Calculated properties

In2Ti6O in #225 | SCAN (remark: doubtful: it includes the strain energy of another functional's geometry) | energy difference ΔE with respect to the P-3m1 phase 17.37 meV atom⁻¹
GaIrRuMn in #160 | DFT-PBEsol | formation energy from the elements -0.30 eV atom⁻¹
Ag2Co2TeO6 in C2/m | DFT-PBEsol | calculated bandgap energy 0.00 eV
Zn2GaAl in C2/m, +2.4% biaxial strain in the (001) plane, other dimensions held | DFT-PBEsol | mean in-plane stress σ∥ (positive = tensile) 3.896 GPa